{"formula": "clean Nb(110) surface after uptake of 4.3 Br atoms/nm²", "case": "0.92 nm^2 surface supercell", "xc": "r2SCAN+rVV10", "remark": "from a provisional projection", "⟨ICOHP⟩ of intact Nb–Nb back bonds, before modification, surface Nb sites taking up 1 added Br [eV]": -2.13, "mean ICOHP per intact Nb–Nb back bond in the modified surface, surface Nb carrying 1 added Br [eV]": -2.06}